formula & space group & system & functional & remark & result \\
\hline
cubic Co$_7$Ge$_6$Hf$_4$ & Im$\bar{3}$m & Ta$_{\mathrm{Hf}}$, substituted fraction x = 1/8 & HSE06 & - & D(E) averaged from about 0.4 eV below to about 0.4 eV above E$_F$ 0.315 states/eV per atom \\
BaCu2Si & R-3m & Ni substituting for Cu, 1 in 16 & r²SCAN & - & D(E) averaged from about 0.4 eV below to about 0.4 eV above E$_F$ 0.419 states/eV per atom \\
trigonal Ba$_2$NaO$_9$Ta$_3$ & P$\bar{3}$m1 & V$_{\mathrm{O}}^{0}$ (5-fold site), 30-atom host supercell & HSEsol & - & D(E) averaged from about 0.4 eV below to about 0.4 eV above E$_F$ 0.218 states/eV per atom \\
Zr10Si7 & P-31m & - & SOGGA & - & D(E) averaged from about 0.4 eV below to about 0.4 eV above E$_F$ 0.623 states/eV per atom \\
tetragonal CoFe$_2$Pd & P4/mmm & - & mBEEF & - & D(E) averaged from about 0.4 eV below to about 0.4 eV above E$_F$ 0.580 states/eV per atom; spin polarization around the Fermi energy -58.08 %; maximum local spin moment 3.230 Bohr magnetons \\
rhombohedral Fe$_3$Se$_4$ & R$\bar{3}$ & S$_{\mathrm{Se}}$ (4-fold site), substituted fraction x = 1/16 & r²SCAN & - & D(E) averaged from about 0.4 eV below to about 0.4 eV above E$_F$ 0.579 states/eV per atom; spin polarization around the Fermi energy -13.67 %; M$_{tot}$ per cell 21.85 Bohr magnetons; maximum local spin moment 2.016 Bohr magnetons \\
rhombohedral AuMg$_4$Pd$_3$ & R$\bar{3}$m & V$_{\mathrm{Pd}}^{0}$ (site 2 of 2), 32-atom host supercell & GAM & - & D(E) averaged from about 0.4 eV below to about 0.4 eV above E$_F$ 0.371 states/eV per atom \\
trigonal CMo$_2$ & P$\bar{3}$1m & O$_{\mathrm{C}}$ (site 2 of 2), substituted fraction x = 1/9 & r²SCAN+SOC & - & D(E) averaged from about 0.4 eV below to about 0.4 eV above E$_F$ 0.624 states/eV per atom \\
trigonal In$_3$Pd$_2$PtY$_3$ & P31m & V$_{\mathrm{Pd}}^{0}$, 27-atom host supercell & r²SCAN & - & D(E) averaged from about 0.4 eV below to about 0.4 eV above E$_F$ 0.635 states/eV per atom \\
Ca2Y3S6 & C2/m & neutral Xe interstitial, 33-atom cell & r²SCAN & - & D(E) averaged from about 0.4 eV below to about 0.4 eV above E$_F$ 0.228 states/eV per atom \\
Pd2CuSn & P4/mmm & - & optB88-vdW & - & D(E) averaged from about 0.4 eV below to about 0.4 eV above E$_F$ 0.420 states/eV per atom \\
orthorhombic PtSi & Pnma & Nb substituting for Si, 1 in 16 & PBEsol & - & D(E) averaged from about 0.4 eV below to about 0.4 eV above E$_F$ 0.307 states/eV per atom \\
tetragonal InSe$_3$Y$_4$ & I4/mmm & S$_{\mathrm{Se}}$ (site 2 of 2), substituted fraction x = 1/15 & r²SCAN & - & D(E) averaged from about 0.4 eV below to about 0.4 eV above E$_F$ 0.298 states/eV per atom \\
tetragonal Pd$_3$Pt$_{12}$Ru & P4/mmm & - & HSE06 & - & D(E) averaged from about 0.4 eV below to about 0.4 eV above E$_F$ 1.056 states/eV per atom \\
trigonal C$_4$MoSiTi$_2$ & P3m1 & Ti$_{\mathrm{Mo}}^{0}$ (site 2 of 2), 48-atom host supercell & PBEsol & - & D(E) averaged from about 0.4 eV below to about 0.4 eV above E$_F$ 0.381 states/eV per atom \\
tetragonal BrCl$_5$Rb$_2$V & I4mm & - & r²SCAN & doubtful: the run may have ended in a false, metastable or unconverged electronic or spin state & D(E) averaged from about 0.4 eV below to about 0.4 eV above E$_F$ 0.328 states/eV per atom; maximum local spin moment 1.062 Bohr magnetons \\